Calculated properties

| compound | symmetry | case | theory | remark | result |
|---|---|---|---|---|---|
| LiK2As | Cmcm | neutral K monovacancy, 32 atoms/cell | r²SCAN | - | average nearest-neighbor outward relaxation at the defect site -0.067 Å; largest host-atom relaxation distance 0.678 Å |
| PdBaGe3 | I4mm | (100) surface plane, 4.5 Å thick | HSE12s | - | calculated energy band gap 0.00 eV |
| Zn2Sn2PBi3 | C2 | - | PET-OMAD-S (machine-learned potential) | - | bulk modulus B 44 GPa |
| Ag3Au | I4/mmm | In substituting for Au, 1 in every 8 substituted | GGA-PBEsol | - | DOS within ~0.4 eV of EF 0.269 states/eV per atom |
| Ga2Mg2S5 | P-3m1 | neutral Ga monovacancy, 36-atom cell, chemical potentials of the pure elements | MACE-MPA-0+D3(BJ) (machine-learned potential) | - | ΔEf 4.88 eV |
| GaCo2Nb2Sb | I-42d | - | GGA-PBEsol | - | heat of formation -0.42 eV/atom |
| PtCs2P2 | Cmcm | neutral Cs monovacancy (14-fold site), 30 atoms/cell | HSE | doubtful: the run may have ended in a false, metastable or unconverged electronic or spin state | calculated widest gap in the density of states around EF 1.576 eV; total spin magnetic moment of the cell 0.001 μ_B; maximum local spin moment 0.001 μ_B |
| ZrLa6O12 | R-3 | neutral O self-interstitial, 38-atom cell, chemical potentials of the pure elements | LDA | doubtful: it includes the strain energy of another functional's geometry | ΔEf -0.35 eV |
| ordered Na0.125Li0.875 | Im-3m | - | GGA-PBEsol | - | density 0.665 g/cm3; average nearest-neighbor distance 3.073 Å; unit-cell parameter a 7.096 Å; mean nearest-neighbour (NN) distance of sodium for a coordination number of 8 3.073 Å; mean nearest-neighbour (NN) distance of lithium for a coordination number of 8 3.073 Å |
| trichromium silicide | Pm-3n | Sb substituting for Si, 1 in every 8 substituted | SCAN | - | DOS within ~0.4 eV of EF 0.680 states/eV per atom |
| PbInClI2 | Cmcm | nanosheet, thickness 1 layer | N12-SX | - | electron affinity 2.84 eV |
| ZrGeO4 | I41/amd | (110) surface, 4.7 Å film | HSE | - | specific surface energy 1.13 J/m2 |
| InTa3 | P4/mmm | - | optB88-vdW | - | average volume per atom 19.1 A^3/atom |
| Al5Cr3V | Imm2 | - | GGA-PBEsol | doubtful: the cells may differ in a second way, such as a distortion that only some of them made, so their differences needn't come from the stated change | bulk modulus B 132 GPa |
| Sn3HfS7Te | P3m1 | Sc substituting for Hf, 1 in every 4 substituted | LDA | - | DOS within ~0.4 eV of EF 0.204 states/eV per atom |
| W2MoGe2Si4 | I4mm | neutral W-on-Mo antisite, 36-atom cell, from the pure elements | BEEF-vdW | doubtful: it includes the strain energy of another functional's geometry | ΔEf 0.57 eV |
| Sn2MoHfSe8 | C2/m | nanosheet, 2-layer | rVV10 | not the ground state; doubtful: the cells may differ in a second way, such as a distortion that only some of them made, so their differences needn't come from the stated change | cleavage energy Ecl 0.37 J/m2 |
| Pd2Ca4N | I4/mmm | H substituting for N, 1 in every 5 substituted | HSE | - | substitutional energy 0.51 eV |
| MoZrSi | Pnma | (001) surface plane, 8.2 Å thick | r²SCAN | - | average nearest-neighbor distance 2.586 Å; distance between the top and bottom atomic planes of the slab 6.580 Å; minimum distance between any two atoms 2.503 Å |
| Na2CN2 | C2/m | (100) surface, 7.1 Å film | HSE | - | average nearest-neighbor distance 1.702 Å; distance between the top and bottom atomic planes of the slab 6.357 Å; minimum distance between any two atoms 1.227 Å |
| MoNbN | P4/nmm | (101) surface plane, 11.4 Å thick | MVS | - | workfunction 4.37 eV |
| Zn5Hg2Se7 | Imm2 | Sb substituting for Hg, 1 in every 4 substituted | r2SCAN+D3(BJ) | doubtful: it includes the strain energy of another functional's geometry | substitutional energy 1.96 eV |
| Hf2ZrN2 | R3m | O substituting for N (site 1 of 2), 1 in 14 | r²SCAN | - | unit-cell parameter a 3.205 Å; lattice parameter c 23.82 Å; average distance from the dopant site to its 6 nearest neighbors 2.310 Å; per-atom volume change ΔV/V0 -0.241 % |
| Ca2CuFeO3Se | P4/nmm | (100) surface, 3.8 Å film | PBEsol+DMFT | - | largest lasting magnetic moment of any d shell in the paramagnetic regime 4.710 μ_B; maximum instantaneous local moment of a d shell 4.738 μ_B |
| SnW3S4Se4 | Pm | neutral Sn antisite on the W site (next to 1 S and 5 Se), 24 atoms/cell | rev-vdW-DF2 | - | DOS within ~0.4 eV of EF 0.404 states/eV per atom |
| cubic barium silicide | - | neutral Ba self-interstitial, in the silicon-rich limit, using a cell of 24 atoms | SG4 | - | ΔEf 4.75 eV |
| Ti2RhNiSb2 | R3m | (11-20) surface, 6.3 Å film | r²SCAN | - | calculated energy band gap 0.00 eV |
| InNb4Te4Se4 | F-43m | (001) surface plane, 16.5 Å thick | BEEF-vdW | - | workfunction 5.17 eV |
| YCaS2 | P4/mmm | (110) surface plane, 8.3 Å thick | HSE | doubtful: it includes the strain energy of another functional's geometry | specific surface energy 0.54 J/m2 |
| ZrMo2O8 | P-3m1 | Cu substituting for Mo, 25% Cu | HSE06+D3(BJ) | - | calculated HOMO-LUMO gap 1.075 eV; total spin magnetic moment of the cell 5 μ_B; maximum local spin moment 1.050 μ_B |
| O1-nickel(IV) oxide | - | Zn substituting for Ni, doped with 11.1% zinc | r2SCAN+D3(BJ) | - | total spin magnetic moment of the cell 2 μ_B; maximum local spin moment 0.288 μ_B |
| Sn3P4 | R-3m | neutral Sn monovacancy (6-fold site), in the tin-rich limit, using a cell of 28 atoms | GGA-PBEsol | - | ΔEf 2.24 eV |